Calculated properties

CdO2Sr (space group R-3m, rhombohedral); r²SCAN+rVV10; calculated band gap: 2.3 eV
CuRb2Se4Ta (space group Fddd, orthorhombic); HSE06; calculated band gap: 2.9 eV
cuprous sulfide (space group P-1, triclinic); r²SCAN; calculated band gap: 0.0 eV; vs experiment: Cu2S (chalcocite, orthorhombic): band gap = 1.2 eV (direct)
titanium difluoride (space group Fm-3m, cubic); HSE06; calculated band gap: 3.2 eV
silver hexaselenohypodiphosphate (space group P312, trigonal); HSE06; calculated band gap: 1.2 eV
AlClSe (space group Pnma, orthorhombic); HSE06; calculated band gap: 4.6 eV
rock-salt BaS (space group Fm-3m); DD-RSH-CAM with spin-orbit coupling; calculated band gap: 3.8 eV; vs experiment: band gap = 3.81 eV (NaCl type, single crystal, 2 K, indirect, X conduction band to Gamma valence band)
OPThTi (space group P4/nmm, tetragonal); r²SCAN+rVV10; calculated band gap: 0.0 eV
MnFeSe2 (space group Ibam); HSE06; calculated band gap: 1.7 eV
Br3ClZr2 (space group P-6m2, hexagonal); r²SCAN+rVV10; calculated band gap: 0.7 eV
Cs7Co7O16 (space group P-4); r²SCAN+U; calculated band gap: 1.6 eV
As3Au2CuSr3 (space group Cmcm, orthorhombic); HSE06; calculated band gap: 0.0 eV
Ag4MgSnTe4 (space group P4mm); HSEsol; calculated band gap: 0.0 eV
BGGSe (space group P1, triclinic); r²SCANh; calculated band gap: 3.0 eV; vs experiment: BaGa2GeSe6 (trigonal, R3): band gap = 2.22 eV
NNaSn (space group P63mc, hexagonal); HSE06; calculated band gap: 1.8 eV
FeMoO7V (space group P-1, triclinic); r²SCAN+U; calculated band gap: 2.7 eV
ClIPd (space group Pca21, orthorhombic); HSE06; calculated band gap: 1.2 eV
Cr5CsS6Te2 (space group C2/m, monoclinic); PBE; calculated band gap: 0.3 eV
Mo2O6Ta (space group P42nm, tetragonal); r²SCAN+U; calculated band gap: 0.9 eV
AlNaS2 (space group C2, monoclinic); r²SCANh; calculated band gap: 4.2 eV
Cl6FrTa (space group P63mc, hexagonal); HSEsol; calculated band gap: 4.2 eV
Cu2Po4SiZn (space group I-4, tetragonal); HSEsol; calculated band gap: 0.2 eV
B4HfTi2 (space group Immm, orthorhombic); r²SCAN; calculated band gap: 0.0 eV
Ca3Co3Fe2O12 (space group I41/acd, tetragonal); r²SCAN+U; calculated band gap: 0.9 eV